First-principles data

crystal	symmetry	case	theory	remark	result
an isolated pair of neutral Ca and Ti atoms	-	lowest electronic state found, relative to the separate atoms	scalar-relativistic MP2	not checked against measurements	interaction energy (2.4 Å apart) 1.355 eV
acetic acid adsorbed on Si0.5Ge0.5(100), with OH on each dimer's Si and H on its Ge, on alternate sides of the row	-	molecular adsorption, coverage 0.82 nm⁻²	rev-vdW-DF2//r2SCAN+rVV10	not checked against measurements; one random arrangement of the alloy; at best metastable, as a reacted form is lower in r2SCAN+rVV10	adsorption energy (negative if bound) -0.86 eV
amorphous SiO2 with 4.1 OH per nm²	-	reaction [C2H3O2]* + Ru(tmm)(CO)3 → [C2H3O2]Ru(tmm)(CO)2* + CO (Ru(tmm)(CO)3 = tricarbonyl(trimethylenemethane)ruthenium) at a full inhibitor layer of acetic acid (bound by AcOH + OH* → C2H3O2* + H2O; 3.4 per nm²), 1.45 nm² cell, gas at 10 Pa	transition-state theory on optB88-vdW//r2SCAN+rVV10	not checked against measurements; one patch of a glass that a learned potential made; the slab has a lower form; with estimated vibrations	log10 of the rate constant of desorption of the gaseous product in s⁻¹ (250 °C) 12.9
Ca–Ca pair (neutral atoms, isolated)	-	lowest state found, E(AB) − E(A) − E(B)	scalar-relativistic PBE0	not checked against measurements	interaction energy (0.5 Å apart) 883.2 eV; interaction energy (0.6 Å apart) 535.7 eV; interaction energy (0.7 Å apart) 336.3 eV; interaction energy (0.8 Å apart) 208.6 eV; interaction energy (0.9 Å apart) 133.1 eV; interaction energy (1 Å apart) 91.53 eV
COOH_ad → CO2_ad + H_ad on TiSi2(021) (C49 phase, Si termination, axes b > c > a)	-	-	RPBE//rev-vdW-DF2	-	activation barrier from the adsorbed reactant 0.97 eV
single Mo atom adsorbed on a pseudomorphic Co bilayer on Cu(111)	-	-	transition-state theory on RPBE with PBEsol's prefactor	not checked against measurements; the added element's arrangement is assumed	rate per path of hopping in the easiest direction (25 °C) 2.7e+06 s⁻¹; rate per path of hopping in the easiest direction (100 °C) 4.6e+07 s⁻¹; rate per path of hopping in the easiest direction (250 °C) 1.2e+09 s⁻¹; rate per path of hopping in the easiest direction (400 °C) 7e+09 s⁻¹
amorphous HfO2	-	reaction Hf-O + H2O → Hf-OH + H-O of one molecule with one Hf-O bond, at one 2.08 Å bond picked for a low transition state, with the attacked Hf bonded to 6 O, and the leaving O to 3 Hf at angles of 106° and 147° to the bond, at the transition state	r2SCAN+rVV10	a learned potential made the glass; other bonds change too; the attacked bond doesn't fully break	imaginary wavenumber with the rest of the glass held still 103 cm-1; distance from the attacked Hf to the leaving O 2.22 Å; distance from the attacked Hf to the molecule's O 2.26 Å; distance from the molecule's O to the transferred H 1.34 Å; distance from the leaving O to the transferred H 1.12 Å
uncovered, distorted (100) face of TaN in its cubic phase	-	surface Ta atom (bonded to 5 N, and to N of the adsorbate; 0.1 Å below the adsorbate-free surface's top heavy atom) beside intact adsorbed N2O, areal coverage of 0.65 per square nanometer	PBEsol ΔSCF on r2SCAN+rVV10 geometries	its lab check passed, but had no case like this; the thin slab distorts; the surface is metastable, as it has a lower form; the slab is probably too thin, so it may be 0.4 eV off; at best metastable, as a reacted form is lower	core-level Ta 4f7/2 binding-energy shift (relative to the substrate's own line) 0.18 eV
gaseous ScCl2I	-	name: dichloroiodoscandium	ωB97X-D3(BJ)	-	zero-point energy 0.088 eV
amorphous Al2O3 with 7.2 OH/nm²	-	reaction [C2F3O2]* + Mo(CO)6 → [C2F3O2]Mo(CO)5* + CO at a full inhibitor layer of CF3COOH (bound by CF3COOH + OH* → C2O2F3* + H2O; 3.6 per nm²), less one molecule per cell,, cell footprint 1.11 nm², gas pressure set to 10 Pa	transition-state theory on HSE06-D3(BJ)//r2SCAN+rVV10	not checked against measurements; one patch of a glass that a learned potential made; the slab has a lower form; with estimated vibrations	Arrhenius activation energy of the reaction from the adsorbed state (250 °C) 1.55 eV; log10 of the rate constant of the reaction from the adsorbed state in s⁻¹ (250 °C) -2.0; log10 of the reverse rate constant in s⁻¹ (250 °C) 11.1; log10 of the reaction probability per collision (250 °C) -10.0
MgO	Fm-3m	N on O's site, charge +1, 2 unpaired electrons	DFT-HSE06	-	on-site force constant of N (softest direction) 6.8 eV/Å²; on-site force constant of N (intermediate direction) 6.8 eV/Å²; on-site force constant of N (stiffest direction) 11.0 eV/Å²
low-density a-InGaZnO4 (ρ = 5.24 g/cm³)	-	Ga atom (bonded to 4 O; 3.85 Å from the defect) at interstitial H (charge -1; as H on metal; nearest metals Zn at 1.7 Å, Zn at 1.8 Å, Zn at 2.9 Å, In at 3.0 Å and Ga at 3.6 Å)	DFT-r2SCAN	such values missed their lab check; a learned potential made the glass; usually not the lowest form at this charge; includes a lasting rearrangement of the glass	quadrupole coupling C_Q of ⁷¹Ga -27.5 MHz; field-gradient asymmetry η 0.59
a-InGaZnO (In:Ga:Zn = 2:1:1)	-	O atom (neighbours Ga at 1.88 Å (which has 3 O), Zn at 2.06 Å (4 O), Zn at 2.09 Å (4 O), In at 2.30 Å (5 O); 2.35 Å from the defect) at an O vacancy (charge +1; the missing O was bonded to 1 In, 1 Ga and 1 Zn; nearest metals Ga at 1.7 Å, In at 1.9 Å, Zn at 2.0 Å, Ga at 3.2 Å and Zn at 3.5 Å)	HSE06 on r2SCAN geometries	not checked against measurements; a learned potential made the glass; this form is never the stable one in HSE06	isotropic ¹⁷O hyperfine coupling -67.2 MHz; principal ¹⁷O hyperfine value (smallest in size) -53.9 MHz; principal ¹⁷O hyperfine value (middle in size) -54.2 MHz; principal ¹⁷O hyperfine value (largest in size) -93.6 MHz
monolayer BN on a polar monolayer of α-In2Se3-type In2Te3	-	√3×√3 on 1×1 cells, rotated by 30°, the polar layer strained to fit, the polar layer's dipole away from BN, which lies on its sixfold side	optB86b-vdW	not checked against measurements	valence band offset (BN's edge minus the polar layer's) -0.651 eV; valence band edge of BN relative to the vacuum below the polar layer -5.422 eV
ZrO2 in the tetragonal P42/nmc structure with Yb replacing 12.5% of the cations, charge-balanced by vacancies on 3.12% of the O sites	-	0 GPa, Zr28Yb4O62 quasirandom supercell, single configuration	DFT-r2SCAN	the same calculation in r2SCAN+rVV10 missed its lab check	mean static permittivity (at fixed strain) 35.0; lowest principal static permittivity (at fixed strain) 24.2; middle principal static permittivity (at fixed strain) 40.1; highest principal static permittivity (at fixed strain) 40.7
Mo_i in amorphous Zr2Al2O7	-	charge state +2, ground-state site in each structural model, averaged over models	DFT-r2SCAN	this method missed its lab check; a learned potential made the glass	distance from Mo to its nearest atom 2.04 Å
solid Al2(tmeda)(Me)6	-	2 formula units per primitive cell of the P21/c molecular crystal	rev-vdW-DF2	this method missed its lab check on differences between like compounds	change in zero-point energy on sublimation -6.0 kJ/mol
NbC	Fm-3m, #225	cleavage fracture on (211) planes, a cut that shares one atomic plane's atoms between the two sides, with C outermost on one side and Nb on the other	PBEsol on rescaled r2SCAN geometries	not checked against measurements; may be of another magnetic state; this cut was chosen for its relaxed work, and a flat one may break fewer bonds	rigid work of separation (both faces together, unrelaxed) 8.66 J/m²; peak traction (in rigid separation, estimated at r2SCAN's peak opening) 55.9 GPa
CH2NC adsorbed on the Mo/N-terminated (001) surface of β-Mo2N	-	-	rev-vdW-DF2	the program warned about an electronic state	shortest bond from adsorbate C to surface Mo 2.06 Å; shortest bond from adsorbate N to surface Mo 2.13 Å; longest C-N bond length within the adsorbate 1.42 Å; longest C-H bond length within the adsorbate 1.10 Å
amorphous Ta2O5 with 4.7 OH/nm²	-	reaction SiMe2(NMe2)2 → SiMe2(NMe2)* + NMe2* (SiMe2(NMe2)2 = bis(dimethylamino)dimethylsilane), 1.27 nm² supercell	ωB97M-V//r2SCAN+rVV10	not checked against measurements; one patch of a glass that a learned potential made; the slab has a lower form	reaction energy (from the separated reactants to the adsorbed products) -1.59 eV
Mo(110), with half a layer of O in threefold hollows (2×1)	-	surface Mo atom (bonded to 2 O, H and 10 Mo; 1.1 Å below the adsorbate-free surface's top heavy atom; one of 2 alike) beside reacted AsH3 (split into AsH (on Mo) and 2 × H (on Mo)), coverage 0.89 per nm²	RPBE ΔSCF on r2SCAN+rVV10 geometries	its lab check passed, but had no case like this; other products may be lower	core-level Mo 3d5/2 binding energy (from the Fermi level, calibrated to one measured line) 228.29 eV; core-level Mo 3d5/2 binding-energy shift (relative to the substrate's own line) 0.40 eV
cation-deficient wurtzite ZnO with 2.08% of cation sites vacant to compensate La on 4.17% of cation sites	-	0 GPa, Zn45La2O48 quasirandom supercell, single configuration	r2SCAN+rVV10	not checked against measurements	longitudinal sound speed along c at open circuit 6.08 km/s
the reaction CH3CH2C* → CH3CHC* + H* on Ru(10-11)	-	-	rev-vdW-DF2	this method missed its lab check	activation barrier from the adsorbed reactant 0.52 eV
cathodic half-reaction converting [VOF2(H2O)3]⁺ to neutral [VOF2(H2O)3] in aqueous media	-	-	PBE0-D3(BJ)/SMD//B3LYP-D4 with no outer waters and a literature proton hydration energy	the same calculation in ωB97M-V/SMD missed its lab check; the method's mean absolute error on like measurements is 0.38 V	standard reduction potential vs SHE 1.55 V
Ir(111)-(2×2) with 0.25 ML of O in fcc sites	-	surface O atom (bonded to 3 Ir, and to Ti of the adsorbate; 0.1 Å above the adsorbate-free surface's top heavy atom) beside intact adsorbed TiCl4, areal coverage of 0.98 per square nanometer	PBEsol ΔSCF on r2SCAN+rVV10 geometries	its lab check passed, but had no case like this	core-level O 1s binding energy (from the Fermi level, calibrated to one measured line) 530.82 eV
pseudomorphic Ta on Al(110)	-	-	RPBE	the same calculation in r2SCAN+rVV10 missed its lab check on wetting	energy per atom to add monolayer 1 from the unstrained bulk metal (negative if it wets) 1.11 eV; energy per atom to add monolayer 2 from the unstrained bulk metal -0.06 eV; energy per atom to add monolayer 3 from the unstrained bulk metal 0.23 eV; change in surface energy from the first monolayer, against the bulk metal 1.53 J/m²; binding energy per atom of the first monolayer against free atoms (positive if bound) 6.36 eV; energy per atom to bury the first monolayer under the substrate's top layer -1.45 eV
gas-phase dissociative ionization e⁻ + SiH(OMe) → SiH⁺ + OCH3 + 2 e⁻	-	-	r2SCAN-D4//ωB97X-D3(BJ)	not checked against measurements	thermochemical threshold energy at 0 K 12.60 eV
c-Si	-	Al_i center, ground-state structure at each charge state q	DFT-r2SCAN	-	relaxation volume (charge +2, Fermi level at the valence band top) 12.2 Å³; relaxation volume (charge +2, Fermi level at the conduction band bottom) 6.5 Å³; slope of the formation energy with tensile biaxial strain in the (001) plane (charge +2, Fermi level at the valence band top) -93 meV/%; slope of the formation energy with tensile strain under uniaxial stress along [110] (charge +2, Fermi level at the valence band top) -44 meV/%
an isolated pair of neutral Co and As atoms	-	lowest electronic state found, the interaction energy over the bare nuclei's repulsion	scalar-relativistic r2SCAN	not checked against measurements	screening function (0.25 Å apart) 0.180; screening function (0.3 Å apart) 0.141; screening function (0.35 Å apart) 0.112; screening function (0.4 Å apart) 0.0862; screening function (0.45 Å apart) 0.0676; screening function (0.5 Å apart) 0.0542
CH2CNC(ads) → CH2C(ads) + CN(ads) on Ni(111)	-	-	rev-vdW-DF2	not checked against measurements	reaction energy (each species adsorbed separately) -0.59 eV
SnO2 (P42/mnm) with Sb on 3.12% of the Sn sites (8.6×10²⁰ cm⁻³)	-	periodic array of neutral dopants, at the undoped r2SCAN lattice, no spin-orbit coupling	LAK on r2SCAN geometries	the same calculation in HSE06 missed its lab check	Fermi level above the valence band edge 3.138 eV; rise of the absorption edge 1.111 eV; optical effective mass of the electrons 0.383 m_e; unscreened plasma energy 1.76 eV
amorphous Al2SiO5	-	reaction Al-O + H2O → Al-OH + H-O of one molecule with one Al-O bond, at one 1.7 Å bond picked for a low transition state and for a low product, with the attacked Al bonded to 4 O, and the leaving O to 2 Al at an angle of 126° to the bond, at the transition state	r2SCAN+rVV10	a learned potential made the glass; other bonds change too; the attacked bond doesn't fully break	imaginary wavenumber with the rest of the glass held still 139 cm-1; distance from the attacked Al to the leaving O 1.75 Å; distance from the attacked Al to the molecule's O 2.77 Å; distance from the molecule's O to the transferred H 1.17 Å; distance from the leaving O to the transferred H 1.27 Å